Calculations on interstitial H near the h-BN/monolayer WSe2 interface (0.5 Å into monolayer WSe2 from interface 2, bonded to 1 N in charge state +1 and to 1 B in charge state -1) with r²SCAN+rVV10 (remark: one site in one model; includes a wider rearrangement of the stack; not converged with the cell's size; the same calculation in HSE06 missed its lab check) yield a (+1/-1) charge transition level above the VBM of monolayer WSe2 of 1.07 eV.
With ωB97M-V//ωB97X-D3(BJ), we obtain for an intermediate minimum on the potential energy surface for the gas-phase oxidative addition Ru(CH2CHCHCH2)(CO)2 + CH4 → RuH(CH2CHCHCH2)(CH3)(CO)2 (singlet spin state, old bonds retained alongside the new) (remark: not checked against measurements) a H_rel (298 K, separated reactants as zero) of -25.5 kJ mol⁻¹.
Calculations on vacancy-mediated migration of Be in N2TaTi in I4_1/amd, #141 (atomically ordered alloy, impurity substituting for nitrogen and paired with a vacant nitrogen site) with r2SCAN meta-GGA (remark: not checked against measurements; activation energies built on it missed their lab check) yield an Em along [010] of 2.54 eV, an upper bound on the migration barrier for three-dimensional diffusion of 2.94 eV and a highest transition-state energy among the impurity hops, referenced to the ground-state impurity–vacancy complex of 2.04 eV.
With LAK on r²SCAN geometries, we obtain for an O atom (bonded to 2 In and 1 Ga; 3.54 Å from the defect) at interstitial H (charge +1; as a hydroxyl; nearest metals In at 2.7 Å, In at 2.8 Å, In at 3.0 Å, Ga at 3.2 Å and Ga at 3.3 Å) in low-density amorphous structure of InGaZnO4 at 5.53 grams per cubic centimetre (remark: such values missed their lab check; a learned potential made the glass; includes a lasting rearrangement of the glass) a nuclear quadrupole coupling constant C_Q of ¹⁷O of 3.90 MHz.
With r2SCAN meta-GGA, we obtain for a Ga atom (with a share of the trapped electrons; neighbours O at 1.88, 1.92 and 1.93 Å; nearest metal Ga at 2.53 Å; 2.83 Å from the defect) at interstitial H (charge -1; as a hydroxyl; nearest metals Ga at 2.5 Å, Ga at 2.6 Å, In at 2.6 Å, Ga at 2.8 Å and In at 2.8 Å) in amorphous indium-gallium oxide (1:2 In:Ga) (remark: not checked against measurements; a learned potential made the glass; metals trap two of the electrons, and in HSE06 such forms are almost never as stable as charge +1; includes a lasting rearrangement of the glass; without the cell's charged background, about 0.2 eV higher per unit of positive charge; with the core hole its sign may differ) a ΔEB(Ga 1s, initial state) with respect to the pristine-film Ga average of 0.24 eV and an initial-state gallium 1s core-electron binding energy minus that of the same atom without the defect of -0.04 eV.
Calculations on a neutral S atom on Ge's site in clean adatom-covered Ge(111)-(2×2) surface (surface cell area 1.66 nm²) with HSE06-D3(BJ)//r²SCAN+rVV10 (remark: r2SCAN+rVV10 missed its lab check) yield a sixth-to-top-layer segregation energy for the threefold site, negative if favorable of -2.18 eV and a segregation energy from the 6th to the 3rd atomic layer, negative if favorable of -1.33 eV.
Calculations on the reaction Al(CH3)3I* + MoO2I* → Al(CH3)2I* + MoO2(CH3)I* on Mo(111) with harmonic transition-state theory on optB88-vdW//rev-vdW-DF2 (remark: the same calculation in rev-vdW-DF2 missed its lab check on barriers; a pose with a barely broken bond is lower; the path may rise further; only an estimate, as no saddle converged) yield a log₁₀(k1/s⁻¹), forward step, per site with θ = 1 for each adsorbed reactant, T = 200 °C of 1.4, a log₁₀(k1/s⁻¹), forward step, per site with θ = 1 for each adsorbed reactant, T = 300 °C of 3.4 and a log₁₀(k1/s⁻¹), forward step, per site with θ = 1 for each adsorbed reactant, T = 400 °C of 4.8.
With DD-PBE0 on HSE06 geometries, we obtain for a W–Ba defect pair (W_{Hf}–Ba_{Hf}) in m-HfO2 (charge +1, spin 1/2, about C1 symmetry, nucleus: Hf with 7 O at 2.00 to 2.79 Å, 2.79 Å from the atom with the most spin) (remark: a lower, rearranged state exists; the isotropic part lacks core polarization) a ¹⁷⁷Hf isotropic hyperfine parameter a_iso of -13.9 MHz and a ¹⁷⁷Hf dipolar HFC A_dip (A∥ = A_iso + 2A_dip) of 0.31 MHz.
With HSE06 ΔSCF on r²SCAN geometries, we obtain for an O atom (neighbours Ga at 1.84 Å (which has 4 O), Zn at 1.92 Å (4 O), Zn at 1.92 Å (4 O)) in amorphous gallium-zinc oxide (1:2 Ga:Zn) (melt-quench model no. 6, without defects) (remark: not checked against measurements; a learned potential made the glass) an O 1s chemical shift in binding energy, referenced to the average of all O sites in the defect-free film of -0.39 eV.
Calculations on Al,H-codoped monoclinic HfO2 (P21/c) with Al on 3.12% of cation sites and H on 1.56% of anion sites (zero external stress, random alloy modelled by one Hf31AlO63H SQS) with DFT-LDA (remark: not checked against measurements) yield a shortest cell edge in the pseudocubic setting of 5.047 Å, an intermediate pseudocubic lattice constant of 5.125 Å and a length of the longest pseudocubic cell edge of 5.221 Å.
With HSE06-D3(BJ)//r²SCAN+rVV10 with a ωB97M-V cluster correction, we obtain for the etch step (*O)SiF3 + HF(g) + NH3(g) → *OH + NH3(g) + SiF4(g) (HF breaking the last Si-O back bond, with NH3 as the proton's relay; once the site has reacted with 2 HF) on F/α-cristobalite SiO2(101) at a coverage of 4.9 nm⁻² (1.63 nm² supercell) (remark: not checked against measurements) an overall reaction energy (isolated reactants to isolated products) of -0.18 eV, a final-state energy relative to the separated reactants (products still adsorbed) of -1.17 eV and a product desorption energy (total for both gas molecules) of 1.00 eV.
Calculations on diffusion of the pair of substitutional P and a vacancy on Ni sites along the Σ9 (221)[1-10] symmetric tilt grain boundary in CsCl-type NiAl with DFT (PBEsol) (remark: not checked against measurements; a path might leave an antisite behind; a lower path may exist) yield an activation energy for migration along [11-4] of 2.71 eV, a lowest-direction migration energy relative to bulk of 0.17 eV and a migration barrier in the easiest direction minus the bulk's, plus the segregation energy of -1.61 eV.